First-principles data

Q: What does MACE-MPA-0 (machine-learned potential) give for the Pt2Mo-type VNi₂(010) surface (Immm, no. 71) (5.3 Å film)?
A: The surface formation energy is 2.87 J/m^2.